DFT results

La5InSi2 (#140) by r2SCAN meta-GGA → (ρλ)_max (worst transport axis) 46.6 ×10⁻¹⁶ Ω m², current spin polarization 11 %
Sr5In5Si (#187) by r2SCAN meta-GGA → (ρλ)_max (worst transport axis) 58.8 ×10⁻¹⁶ Ω m²
Mg5ZrRh6 (#65) by r2SCAN meta-GGA → (ρλ)_max (worst transport axis) 12.9 ×10⁻¹⁶ Ω m²
Sc5Pd4Au (P4/mmm) by r2SCAN meta-GGA → (ρλ)_max (worst transport axis) 9.75 ×10⁻¹⁶ Ω m²